{"compound": "amorphous InGaZnO4 (cooled at 270 K/ps)", "system": "O atom (bonded to 1 In, 1 Ga and 1 Zn; 3.69 Å from the defect) at an O vacancy holding one H (charge +1; as H on metal; the missing O was bonded to 1 In, 1 Ga and 2 Zn; nearest metals Ga at 1.9 Å, Zn at 2.0 Å, In at 2.1 Å, Zn at 2.6 Å and Ga at 3.5 Å)", "method": "r2SCAN meta-GGA", "remark": "such values missed their lab check; a learned potential made the glass", "oxygen-17 quadrupolar coupling C_Q [MHz]": 5.09, "ηQ": 0.44}